Relaxed structures from a DFT study of CH3 adsorbed on Si-terminated NiSi2(111) precovered with 5.2 CH2CHCH2 per nm²

They can include metastable forms and reference structures, such as a clean host or a free molecule. Learned potentials proposed many of the starting structures, and made any amorphous part.

A slab (C19H33Ni36Si72), relaxed in rev-vdW-DF2 with the first 54 atoms held:
160
Lattice="11.5344 0 0 -5.7672 9.9891 0 0 0 30" pbc="T T F"
Si 0 2.22 6
Si 3.845 2.22 6
Si 7.69 2.22 6
Si -1.922 5.55 6
Si 1.922 5.55 6
Si 5.767 5.55 6
Si -3.845 8.879 6
Si 0 8.879 6
Si 3.845 8.879 6
Ni 1.922 1.11 6.785
Ni 5.767 1.11 6.785
Ni 9.612 1.11 6.785
Ni 0 4.44 6.785
Ni 3.845 4.44 6.785
Ni 7.69 4.44 6.785
Ni -1.922 7.769 6.785
Ni 1.922 7.769 6.785
Ni 5.767 7.769 6.785
Si 0 0 7.57
Si 3.845 0 7.57
Si 7.69 0 7.57
Si -1.922 3.33 7.57
Si 1.922 3.33 7.57
Si 5.767 3.33 7.57
Si -3.845 6.659 7.57
Si 0 6.659 7.57
Si 3.845 6.659 7.57
Si 1.922 1.11 9.139
Si 5.767 1.11 9.139
Si 9.612 1.11 9.139
Si 0 4.44 9.139
Si 3.845 4.44 9.139
Si 7.69 4.44 9.139
Si -1.922 7.769 9.139
Si 1.922 7.769 9.139
Si 5.767 7.769 9.139
Ni 0 0 9.924
Ni 3.845 0 9.924
Ni 7.69 0 9.924
Ni -1.922 3.33 9.924
Ni 1.922 3.33 9.924
Ni 5.767 3.33 9.924
Ni -3.845 6.659 9.924
Ni 0 6.659 9.924
Ni 3.845 6.659 9.924
Si 0 2.22 10.709
Si 3.845 2.22 10.709
Si 7.69 2.22 10.709
Si -1.922 5.55 10.709
Si 1.922 5.55 10.709
Si 5.767 5.55 10.709
Si -3.845 8.879 10.709
Si 0 8.879 10.709
Si 3.845 8.879 10.709
Si -1.908 3.341 12.289
Si 1.952 3.313 12.289
Si 5.782 3.327 12.296
Si 3.863 6.631 12.29
Si -3.825 6.663 12.302
Si 0.024 6.665 12.292
Si -5.729 9.953 12.292
Si -1.896 9.983 12.303
Si 1.943 9.979 12.29
Ni 0.017 2.191 12.996
Ni 3.869 2.22 13.036
Ni 7.709 2.222 13.042
Ni 1.932 5.526 13.011
Ni 5.784 5.541 13.041
Ni -1.898 5.566 13.043
Ni 3.864 8.843 13.035
Ni 0.04 8.883 13.033
Ni -3.807 8.875 13.09
Si 9.624 1.073 13.706
Si 1.96 1.13 13.844
Si 5.771 1.113 13.802
Si 0.02 4.423 13.79
Si 7.704 4.453 13.809
Si 1.946 7.727 13.839
Si 5.785 7.756 13.827
Si 3.863 4.436 13.858
Si -1.867 7.772 13.856
Si -0.044 2.173 15.354
Si 7.671 2.226 15.49
Si 1.932 5.438 15.451
Si -1.858 5.57 15.507
Si 3.909 8.77 15.521
Si 0.1 8.88 15.487
Si 3.852 2.34 15.587
Si 5.873 5.637 15.551
Si -3.664 8.993 15.556
Ni 9.581 1.055 15.919
Ni 5.761 1.125 16.032
Ni -0.006 4.34 16.036
Ni 7.768 4.433 16.044
Ni 1.916 1.247 16.108
Ni 3.959 4.585 16.108
Ni 1.976 7.679 16.085
Ni -1.776 7.787 16.12
Ni 5.993 7.868 16.066
Si 0.007 0.063 16.837
Si 9.623 3.248 16.845
Si 1.943 9.949 16.826
Si -3.697 6.682 16.941
Si 3.893 0.076 16.973
Si 5.803 3.402 16.951
Si 0.104 6.549 16.96
Si 1.098 2.936 17.601
Si 3.163 6.294 17.586
H 4.946 7.891 18.274
C -0.189 0.564 18.677
C 9.932 2.758 18.677
H 3.184 3.717 18.703
C 1.932 9.828 18.713
C -0.218 2.095 18.808
C 5.939 2.955 18.833
C 0.504 6.048 18.787
C -3.593 6.242 18.814
C 4.492 7.027 18.802
C 3.507 0.14 18.87
H 5.256 2.088 18.889
H 6.958 2.547 18.913
C 2.12 3.953 18.863
H 7.183 5.446 18.92
C 1.937 5.48 18.862
H -2.616 5.742 18.934
H 5.292 6.28 18.897
H -3.156 9.483 18.924
H 1.262 9.008 19.004
H 10.473 0.084 19.146
H 3.19 1.165 19.124
H 9.122 2.116 19.06
H 2.945 9.592 19.052
H 0.697 0.173 19.204
H 7.355 0.746 19.218
H -0.261 5.348 19.165
H -1.63 3.69 19.269
H 0.442 6.957 19.409
H -0.869 8.61 19.611
H 0.165 2.337 19.816
H 2.357 5.83 19.822
H 6.855 7.894 19.802
C -1.241 9.618 19.82
H 1.848 3.535 19.852
C -3.798 7.251 19.888
C 5.683 3.84 20.002
H 4.716 4.352 20.056
C 3.986 7.415 20.152
H 3.077 8.023 20.185
C 4.978 0.281 20.896
H 7.51 3.462 21.018
C 6.538 3.964 21.026
C -3.027 7.36 20.975
H -2.146 6.726 21.116
H 4.626 1.283 21.156
C 4.54 7.078 21.325
H 5.454 6.486 21.38
H -0.043 9.825 21.558
H -3.237 8.092 21.755
H 6.305 4.569 21.902
H 4.098 7.406 22.268

A slab (C19H33Ni36Si72), relaxed in rev-vdW-DF2 with the first 54 atoms held:
160
Lattice="11.5344 0 0 -5.7672 9.9891 0 0 0 30" pbc="T T F"
Si 0 2.22 6
Si 3.845 2.22 6
Si 7.69 2.22 6
Si -1.922 5.55 6
Si 1.922 5.55 6
Si 5.767 5.55 6
Si -3.845 8.879 6
Si 0 8.879 6
Si 3.845 8.879 6
Ni 1.922 1.11 6.785
Ni 5.767 1.11 6.785
Ni 9.612 1.11 6.785
Ni 0 4.44 6.785
Ni 3.845 4.44 6.785
Ni 7.69 4.44 6.785
Ni -1.922 7.769 6.785
Ni 1.922 7.769 6.785
Ni 5.767 7.769 6.785
Si 0 0 7.57
Si 3.845 0 7.57
Si 7.69 0 7.57
Si -1.922 3.33 7.57
Si 1.922 3.33 7.57
Si 5.767 3.33 7.57
Si -3.845 6.659 7.57
Si 0 6.659 7.57
Si 3.845 6.659 7.57
Si 1.922 1.11 9.139
Si 5.767 1.11 9.139
Si 9.612 1.11 9.139
Si 0 4.44 9.139
Si 3.845 4.44 9.139
Si 7.69 4.44 9.139
Si -1.922 7.769 9.139
Si 1.922 7.769 9.139
Si 5.767 7.769 9.139
Ni 0 0 9.924
Ni 3.845 0 9.924
Ni 7.69 0 9.924
Ni -1.922 3.33 9.924
Ni 1.922 3.33 9.924
Ni 5.767 3.33 9.924
Ni -3.845 6.659 9.924
Ni 0 6.659 9.924
Ni 3.845 6.659 9.924
Si 0 2.22 10.709
Si 3.845 2.22 10.709
Si 7.69 2.22 10.709
Si -1.922 5.55 10.709
Si 1.922 5.55 10.709
Si 5.767 5.55 10.709
Si -3.845 8.879 10.709
Si 0 8.879 10.709
Si 3.845 8.879 10.709
Si 0.043 0.005 12.293
Si -1.893 3.316 12.292
Si 1.94 3.329 12.285
Si 5.796 3.303 12.292
Si -3.823 6.645 12.293
Si 0.014 6.652 12.291
Si 3.867 6.66 12.291
Si -1.891 9.967 12.29
Si 1.96 9.967 12.304
Ni 0.037 2.227 13.042
Ni 3.857 2.191 13.025
Ni 7.725 2.2 13.037
Ni -1.903 5.528 13.026
Ni 5.779 5.526 13.016
Ni 1.931 5.559 13.037
Ni -3.816 8.869 13.034
Ni 3.911 8.875 13.042
Ni 0.034 8.864 13.073
Si 5.79 1.113 13.816
Si 9.656 1.106 13.802
Si 3.848 4.418 13.758
Si 7.721 4.427 13.832
Si -1.907 7.746 13.805
Si 1.98 7.768 13.824
Si 1.939 1.075 13.854
Si 0.003 4.446 13.854
Si 5.827 7.751 13.855
Si 5.774 5.494 15.395
Si 0.036 2.225 15.486
Si 3.853 2.197 15.453
Si 7.75 2.236 15.518
Si -1.899 5.585 15.535
Si 1.951 5.565 15.47
Si -3.727 8.817 15.545
Si 0.178 8.936 15.546
Si 4.015 8.865 15.502
Ni 9.666 1.101 16.042
Ni 3.845 4.408 15.992
Ni -1.709 7.828 16.03
Ni 1.935 1.093 16.111
Ni 5.806 1.171 16.064
Ni 0.044 4.438 16.104
Ni 7.692 4.461 16.09
Ni 5.914 7.67 16.128
Ni 2.091 7.792 16.073
Si 3.901 0.032 16.928
Si 1.958 3.312 16.899
Si -1.9 3.354 16.939
Si 5.77 3.367 16.918
Si 3.937 6.606 16.893
Si 0.138 6.674 16.934
Si 7.773 0.021 16.965
Si -5.694 9.926 16.958
Si 7.001 6.181 17.638
H -2.261 5.804 18.406
H -2.591 7.516 18.585
H 4.349 9.186 18.629
C 4.271 6.146 18.722
C 7.279 0.178 18.842
C 5.608 3.926 18.753
C -3.002 6.521 18.794
C 0.341 6.668 18.824
H 0.501 9.731 18.794
C 5.274 9.774 18.792
C 9.551 3.123 18.864
C 5.643 5.46 18.859
C -2.087 9.893 18.858
H 7.138 1.254 19.042
H 9.122 2.11 18.959
H -3.114 9.517 18.99
H 10.71 0.769 19.143
H 0.169 2.696 19.077
H 3.455 5.501 19.095
H 1.348 6.286 19.05
H 4.683 3.515 19.177
H 0.248 7.678 19.247
H -1.388 9.113 19.2
H 6.46 3.487 19.304
H 8.819 3.818 19.3
H -0.384 6.01 19.317
H 4.26 7.074 19.318
C 3.878 1.159 19.618
C -0.674 3.191 19.574
H 6.522 8.134 19.599
H 4.916 1.442 19.817
H 2.467 8.444 19.836
C 6.093 9.113 19.839
H 1.842 1.681 19.892
H 6.021 5.716 19.865
C 2.275 9.518 19.943
C 2.886 1.95 20.05
C -3.165 6.29 20.257
H 3.086 2.868 20.607
H 8.004 5.298 20.554
C -0.451 3.808 20.739
H -2.48 8.154 21.027
C 8.45 0.151 21.055
C -5.252 9.617 21.064
H 8.274 1.22 21.209
H 0.542 3.813 21.192
C -2.859 7.152 21.235
H -1.241 4.343 21.271
H 0.095 0.596 21.351
H -4.668 9.082 21.813
H 3.217 9.607 21.841
H -2.979 6.877 22.285

A slab (C19H33Ni36Si72), relaxed in rev-vdW-DF2 with the first 54 atoms held:
160
Lattice="11.5344 0 0 -5.7672 9.9891 0 0 0 30" pbc="T T F"
Si 0 2.22 6
Si 3.845 2.22 6
Si 7.69 2.22 6
Si -1.922 5.55 6
Si 1.922 5.55 6
Si 5.767 5.55 6
Si -3.845 8.879 6
Si 0 8.879 6
Si 3.845 8.879 6
Ni 1.922 1.11 6.785
Ni 5.767 1.11 6.785
Ni 9.612 1.11 6.785
Ni 0 4.44 6.785
Ni 3.845 4.44 6.785
Ni 7.69 4.44 6.785
Ni -1.922 7.769 6.785
Ni 1.922 7.769 6.785
Ni 5.767 7.769 6.785
Si 0 0 7.57
Si 3.845 0 7.57
Si 7.69 0 7.57
Si -1.922 3.33 7.57
Si 1.922 3.33 7.57
Si 5.767 3.33 7.57
Si -3.845 6.659 7.57
Si 0 6.659 7.57
Si 3.845 6.659 7.57
Si 1.922 1.11 9.139
Si 5.767 1.11 9.139
Si 9.612 1.11 9.139
Si 0 4.44 9.139
Si 3.845 4.44 9.139
Si 7.69 4.44 9.139
Si -1.922 7.769 9.139
Si 1.922 7.769 9.139
Si 5.767 7.769 9.139
Ni 0 0 9.924
Ni 3.845 0 9.924
Ni 7.69 0 9.924
Ni -1.922 3.33 9.924
Ni 1.922 3.33 9.924
Ni 5.767 3.33 9.924
Ni -3.845 6.659 9.924
Ni 0 6.659 9.924
Ni 3.845 6.659 9.924
Si 0 2.22 10.709
Si 3.845 2.22 10.709
Si 7.69 2.22 10.709
Si -1.922 5.55 10.709
Si 1.922 5.55 10.709
Si 5.767 5.55 10.709
Si -3.845 8.879 10.709
Si 0 8.879 10.709
Si 3.845 8.879 10.709
Si -1.908 3.341 12.289
Si 1.953 3.313 12.289
Si 5.781 3.327 12.296
Si 3.863 6.633 12.289
Si -3.825 6.663 12.302
Si 0.026 6.664 12.292
Si -5.729 9.955 12.291
Si -1.895 9.982 12.303
Si 1.944 9.98 12.29
Ni 0.018 2.192 12.996
Ni 3.869 2.219 13.036
Ni 7.708 2.224 13.043
Ni 1.936 5.526 13.011
Ni 5.782 5.541 13.039
Ni -1.899 5.567 13.045
Ni 3.866 8.845 13.036
Ni 0.042 8.881 13.032
Ni -3.807 8.876 13.089
Si 9.624 1.075 13.706
Si 1.96 1.132 13.845
Si 5.77 1.112 13.804
Si 0.022 4.425 13.786
Si 7.7 4.454 13.808
Si 1.949 7.727 13.836
Si 5.785 7.755 13.826
Si 3.864 4.434 13.867
Si -1.867 7.774 13.854
Si -0.048 2.179 15.353
Si 7.66 2.227 15.493
Si 1.941 5.436 15.451
Si -1.863 5.57 15.507
Si 5.867 5.633 15.546
Si 3.915 8.777 15.525
Si 0.108 8.872 15.485
Si 3.851 2.329 15.592
Si -3.662 8.994 15.552
Ni 9.573 1.065 15.92
Ni 5.758 1.112 16.034
Ni -0.004 4.348 16.031
Ni 7.76 4.434 16.043
Ni 1.91 1.248 16.11
Ni 3.963 4.572 16.12
Ni 1.988 7.681 16.081
Ni -1.777 7.79 16.119
Ni 5.997 7.869 16.067
Si 0.004 0.066 16.826
Si 9.622 3.258 16.84
Si 1.95 9.947 16.835
Si 0.102 6.559 16.946
Si -3.694 6.685 16.941
Si 3.886 0.07 16.984
Si 5.804 3.378 16.966
Si 1.096 2.942 17.6
Si 3.161 6.309 17.587
H 5.269 7.513 18.234
C -0.29 0.574 18.648
C -1.583 2.822 18.681
H 3.158 3.739 18.716
C 1.877 9.763 18.715
C -0.229 2.103 18.8
C 6.022 2.887 18.843
C 0.503 6.099 18.776
C 7.926 6.223 18.81
C 4.579 6.868 18.816
C 3.451 0.158 18.876
H 5.45 1.944 18.884
H 7.085 2.609 18.902
C 2.093 3.985 18.867
H 7.154 5.44 18.892
C 1.927 5.514 18.857
H -2.637 5.709 18.924
H -3.233 9.529 18.907
H 10.28 0.173 18.992
H 5.099 5.912 18.987
H 2.632 9.036 19.032
H 0.891 9.358 18.973
H 3.156 1.196 19.102
H 9.128 2.23 19.115
H -1.554 3.776 19.237
H -0.268 5.422 19.182
H 0.499 0.105 19.262
H 7.774 0.708 19.277
H 0.463 7.03 19.368
H -1.004 8.6 19.705
H 0.169 2.312 19.81
H 2.341 5.873 19.815
H 1.809 3.574 19.856
C -3.805 7.203 19.912
H 6.842 7.84 19.859
C -1.346 9.627 19.871
C 5.658 3.724 20.016
H 4.603 3.997 20.115
C 4.232 7.493 20.119
H 4.168 8.584 20.138
C 4.862 0.305 20.944
H 7.572 3.833 20.932
C 6.511 4.094 20.98
C -3.023 7.287 20.993
H -2.137 6.654 21.108
H 4.535 1.324 21.164
C 4.01 6.858 21.28
H 4.073 5.772 21.373
H -0.195 9.844 21.64
H 6.19 4.688 21.836
H -3.232 7.994 21.797
H 3.766 7.414 22.186

A slab (C19H33Ni36Si72), relaxed in rev-vdW-DF2 with the first 54 atoms held:
160
Lattice="11.5344 0 0 -5.7672 9.9891 0 0 0 30" pbc="T T F"
Si 0 2.22 6
Si 3.845 2.22 6
Si 7.69 2.22 6
Si -1.922 5.55 6
Si 1.922 5.55 6
Si 5.767 5.55 6
Si -3.845 8.879 6
Si 0 8.879 6
Si 3.845 8.879 6
Ni 1.922 1.11 6.785
Ni 5.767 1.11 6.785
Ni 9.612 1.11 6.785
Ni 0 4.44 6.785
Ni 3.845 4.44 6.785
Ni 7.69 4.44 6.785
Ni -1.922 7.769 6.785
Ni 1.922 7.769 6.785
Ni 5.767 7.769 6.785
Si 0 0 7.57
Si 3.845 0 7.57
Si 7.69 0 7.57
Si -1.922 3.33 7.57
Si 1.922 3.33 7.57
Si 5.767 3.33 7.57
Si -3.845 6.659 7.57
Si 0 6.659 7.57
Si 3.845 6.659 7.57
Si 1.922 1.11 9.139
Si 5.767 1.11 9.139
Si 9.612 1.11 9.139
Si 0 4.44 9.139
Si 3.845 4.44 9.139
Si 7.69 4.44 9.139
Si -1.922 7.769 9.139
Si 1.922 7.769 9.139
Si 5.767 7.769 9.139
Ni 0 0 9.924
Ni 3.845 0 9.924
Ni 7.69 0 9.924
Ni -1.922 3.33 9.924
Ni 1.922 3.33 9.924
Ni 5.767 3.33 9.924
Ni -3.845 6.659 9.924
Ni 0 6.659 9.924
Ni 3.845 6.659 9.924
Si 0 2.22 10.709
Si 3.845 2.22 10.709
Si 7.69 2.22 10.709
Si -1.922 5.55 10.709
Si 1.922 5.55 10.709
Si 5.767 5.55 10.709
Si -3.845 8.879 10.709
Si 0 8.879 10.709
Si 3.845 8.879 10.709
Si -1.885 3.33 12.294
Si 1.945 3.317 12.299
Si 5.8 3.304 12.284
Si 3.858 6.645 12.288
Si -3.805 6.656 12.285
Si 0.032 6.662 12.306
Si -5.742 9.984 12.294
Si -1.88 9.967 12.305
Si 1.933 9.961 12.305
Ni 3.882 2.199 13.034
Ni 7.727 2.199 13.016
Ni 1.944 5.539 13.04
Ni 5.794 5.527 13.007
Ni -1.883 5.565 13.021
Ni -3.802 8.87 13.022
Ni 3.861 8.859 13.022
Ni 0.029 2.216 13.05
Ni 0.019 8.856 13.11
Si 7.739 4.427 13.738
Si 5.801 7.761 13.729
Si 1.96 1.089 13.789
Si 5.806 1.102 13.825
Si 9.639 1.086 13.795
Si 0.014 4.449 13.827
Si 3.861 4.423 13.775
Si 1.953 7.746 13.865
Si -1.907 7.755 13.931
Si 5.813 5.502 15.379
Si 0.034 2.207 15.514
Si 3.901 2.188 15.504
Si 7.775 2.186 15.479
Si 1.944 5.514 15.536
Si -1.877 5.588 15.533
Si 3.892 8.817 15.489
Si -3.79 8.872 15.504
Si 0.055 8.864 15.608
Ni 5.836 7.746 15.945
Ni 9.666 1.036 16.039
Ni 1.965 1.108 16.026
Ni 3.878 4.406 16.019
Ni 7.789 4.404 15.957
Ni 5.849 1.134 16.075
Ni 0.016 4.434 16.074
Ni 1.997 7.71 16.131
Ni -1.911 7.784 16.223
Si -1.884 3.281 16.903
Si 1.967 3.317 16.94
Si 5.855 3.417 16.901
Si 3.998 6.59 16.919
Si -5.711 9.934 16.859
Si 3.89 0.063 16.985
Si 0.036 6.649 17.029
Si 1.998 9.957 16.966
Si 7.396 6.414 17.122
C 6.037 4.189 18.665
C 6.194 5.731 18.654
C 4.828 6.46 18.661
C 3.965 0.61 18.81
H 4.134 1.698 18.816
H 8.394 2.456 18.769
C 9.405 2.902 18.788
H -3.868 8.598 18.822
H 0.685 9.251 18.825
C -5.66 9.925 18.775
C 1.678 3.171 18.864
H 0.59 3.342 18.941
C 1.588 9.885 18.86
C 0.088 6.551 18.964
H 4.965 7.49 19.018
H 0.318 0.982 19.052
H 1.871 2.124 19.133
H 10.087 2.086 19.067
H 4.855 9.733 19.145
H 7.029 0.895 19.196
H 6.907 3.724 19.15
H 0 5.469 19.157
H 4.787 0.122 19.345
H 5.152 3.919 19.266
H 1.089 6.864 19.299
H 3.039 0.384 19.353
H 4.154 5.956 19.373
H -1.996 7.161 19.357
C -4.67 9.014 19.446
H -2.639 4.912 19.553
H 2.279 5.143 19.633
H 6.718 6.024 19.583
H 2.903 8.275 19.577
C -0.971 7.259 19.738
C -2.062 4.007 19.78
C 2.393 4.07 19.804
C 2.546 9.284 19.82
C -4.707 8.677 20.739
C 3.127 3.659 20.846
C -0.752 7.975 20.847
C -1.347 3.965 20.911
C 2.958 9.862 20.955
H 3.263 2.598 21.068
H 8.398 0.877 21.237
H -0.751 3.086 21.175
H -3.959 8.009 21.174
H 0.254 8.111 21.253
H -1.571 8.462 21.38
H 6.052 9.055 21.41
H 3.614 4.372 21.514
H -1.318 4.812 21.598
H 3.64 9.352 21.637

A slab (C18H30Ni36Si72), relaxed in rev-vdW-DF2 with the first 54 atoms held:
156
Lattice="11.5344 0 0 -5.7672 9.9891 0 0 0 30" pbc="T T F"
Si 0 2.22 6
Si 3.845 2.22 6
Si 7.69 2.22 6
Si -1.922 5.55 6
Si 1.922 5.55 6
Si 5.767 5.55 6
Si -3.845 8.879 6
Si 0 8.879 6
Si 3.845 8.879 6
Ni 1.922 1.11 6.785
Ni 5.767 1.11 6.785
Ni 9.612 1.11 6.785
Ni 0 4.44 6.785
Ni 3.845 4.44 6.785
Ni 7.69 4.44 6.785
Ni -1.922 7.769 6.785
Ni 1.922 7.769 6.785
Ni 5.767 7.769 6.785
Si 0 0 7.57
Si 3.845 0 7.57
Si 7.69 0 7.57
Si -1.922 3.33 7.57
Si 1.922 3.33 7.57
Si 5.767 3.33 7.57
Si -3.845 6.659 7.57
Si 0 6.659 7.57
Si 3.845 6.659 7.57
Si 1.922 1.11 9.139
Si 5.767 1.11 9.139
Si 9.612 1.11 9.139
Si 0 4.44 9.139
Si 3.845 4.44 9.139
Si 7.69 4.44 9.139
Si -1.922 7.769 9.139
Si 1.922 7.769 9.139
Si 5.767 7.769 9.139
Ni 0 0 9.924
Ni 3.845 0 9.924
Ni 7.69 0 9.924
Ni -1.922 3.33 9.924
Ni 1.922 3.33 9.924
Ni 5.767 3.33 9.924
Ni -3.845 6.659 9.924
Ni 0 6.659 9.924
Ni 3.845 6.659 9.924
Si 0 2.22 10.709
Si 3.845 2.22 10.709
Si 7.69 2.22 10.709
Si -1.922 5.55 10.709
Si 1.922 5.55 10.709
Si 5.767 5.55 10.709
Si -3.845 8.879 10.709
Si 0 8.879 10.709
Si 3.845 8.879 10.709
Si 0.039 -0.001 12.3
Si -1.895 3.315 12.291
Si 1.94 3.32 12.284
Si 5.794 3.297 12.295
Si -3.824 6.644 12.293
Si 0.015 6.652 12.277
Si 3.87 6.658 12.289
Si -1.893 9.961 12.291
Si 1.961 9.971 12.3
Ni 3.856 2.184 13.032
Ni 7.72 2.201 13.047
Ni -1.899 5.532 13.019
Ni 5.779 5.521 13.021
Ni 1.932 5.554 13.027
Ni -3.816 8.865 13.04
Ni 0.035 2.225 13.055
Ni 0.041 8.863 13.051
Ni 3.901 8.868 13.058
Si 5.79 1.098 13.824
Si 9.651 1.102 13.808
Si 3.847 4.416 13.758
Si 7.729 4.431 13.838
Si -1.899 7.749 13.825
Si 1.976 7.76 13.843
Si 1.939 1.069 13.872
Si 0.002 4.446 13.857
Si 5.825 7.748 13.861
Si 1.963 5.534 15.429
Si 5.783 5.484 15.406
Si 0.029 2.216 15.502
Si 3.855 2.164 15.467
Si 7.744 2.233 15.538
Si -1.903 5.585 15.486
Si 0.157 8.921 15.493
Si 3.982 8.851 15.524
Si -3.742 8.812 15.569
Ni 3.854 4.381 15.992
Ni 1.924 1.079 16.139
Ni 5.811 1.144 16.079
Ni 9.653 1.092 16.05
Ni 0.048 4.44 16.116
Ni 7.708 4.46 16.099
Ni 2.056 7.746 16.111
Ni 5.897 7.663 16.133
Ni -1.725 7.831 16.052
Si 1.971 3.302 16.895
Si -1.889 3.353 16.937
Si 5.785 3.353 16.92
Si 3.933 6.575 16.899
Si 0.11 6.655 16.88
Si 3.901 0.021 16.963
Si -5.72 9.914 16.979
Si 1.983 9.983 16.961
Si 7.023 6.183 17.649
H -2.179 6 18.43
C 4.282 6.117 18.72
H -2.712 7.646 18.661
H 4.314 9.137 18.651
C 5.646 3.916 18.755
C -3.013 6.607 18.826
C 5.207 9.771 18.813
C 7.525 0.083 18.899
C -1.849 3.288 18.882
C 5.662 5.45 18.86
C -2.015 9.918 18.901
H 6.666 0.765 19.005
H 10.609 0.77 19.126
H 9.211 2.325 19.135
H 3.464 5.471 19.088
H -3.035 9.536 19.071
H 0.208 2.592 19.218
H 4.73 3.499 19.191
H 9.022 4.08 19.247
H 0.653 8.187 19.236
H -1.29 9.148 19.213
H 8.399 0.583 19.339
H 6.511 3.481 19.291
H 4.245 7.046 19.312
C -0.488 3.4 19.469
C 1.503 8.781 19.595
C 3.954 1.181 19.663
H 6.493 8.196 19.684
H 4.992 1.474 19.848
H 6.032 5.708 19.869
C 6.04 9.173 19.887
H 1.924 1.685 20
C 2.969 1.959 20.133
C -0.038 4.416 20.216
C -3.179 6.325 20.282
H -0.673 5.262 20.49
H 0.993 4.43 20.576
H 8.055 5.306 20.558
C 2.238 8.296 20.603
H 3.179 2.869 20.698
H 3.103 8.835 20.998
H 1.995 7.338 21.068
H -2.623 8.214 21.092
C -5.316 9.729 21.091
H 0.007 0.707 21.344
C -2.943 7.187 21.279
H -4.721 9.239 21.862
H -3.054 6.885 22.322
